## trigonal AuCuZn in P3m1, No. 156
vdW-DF-cx results
energy of formation: -0.11 eV/atom

## orthorhombic Cr2Ni3Pt3 in Fmmm, No. 69
GGA-PBEsol results
energy of mixing from CrPt3 and CrNi3 in the Pm-3m structure: -24.9 meV/atom
Poisson's ratio (Hill average): 0.284
longitudinal speed of sound in a polycrystal: 5.313 km/s
transverse speed of sound in a polycrystal: 2.916 km/s
elastic Debye temperature: 415.1 K

## rhombohedral Na2Li2CaP2 in R-3m, No. 166
HSE results
calculated band gap: 1.91 eV

## α-tantalum hemicarbide in P-3m1, No. 164
BEEF-vdW results
lowest optical phonon at the zone centre (negative if imaginary): 122.5 cm⁻¹

## orthorhombic VMoGe4 in Cmmm, No. 65
SevenNet-0 (machine-learned potential) results
lowest optical phonon at the zone centre (negative if imaginary): -78.11 cm⁻¹

## monoclinic KVBr6 in C2/m, No. 12
PET-OMat-S (machine-learned potential) results
energy of formation: -1.05 eV/atom

## monoclinic Ag2Al2STeSe2 in C2, No. 5, +0.5% (001) biaxial strain
r²SCAN results
remark: without LO-TO splitting
top optical phonon: 408 cm-1

## cubic MnNi7 in Fm-3m, No. 225
r²SCAN results
density of states within about 0.2 eV of the Fermi level: 0.905 states/eV per atom
spin polarisation near the Fermi level: -68.42 %
largest spin moment on one atom: 3.581 μB

## α-magnesium hydride
PET-OMAD-S (machine-learned potential) results
energy of formation: -0.21 eV/atom
experiment: formation enthalpy = -73.2 kJ/mol (α, rutile)

## rhombohedral SrMgSSe in R3m, No. 160
GGA-PBEsol results
volume: 23.2 Å³/atom

## tetragonal HfMo2VC4 in I4/mmm, No. 139
GGA-PBEsol results
lowest optical phonon at the zone centre (negative if imaginary): 139.7 cm⁻¹

## PbSi6C7 in I-4m2
GGA-PBEsol results
remark: doubtful
hole mass (harmonic mean over directions): 0.817 m_e